Within DFT (r2SCAN), the (010) surface of VAu [P21/m] (6.9 Å film) is found to have a work function φ of 4.18 eV. Within DFT (LDA), bismuth substituting for platinum (next to 3 Se and 3 Te) in a sheet of Pt3Se4Te2 (1 in 9) (remark: doubtful) is found to have a work function φ of 4.95 eV. Within hybrid DFT (HSE06), CaRh2B2(010) [Fddd] (6.9 Å film) is found to have a work function φ of 4.09 eV. The (010) surface of AlCu [P21/m] (8.0 Å film) was studied in hybrid DFT (HSE06), where its work function φ equals 4.56 eV.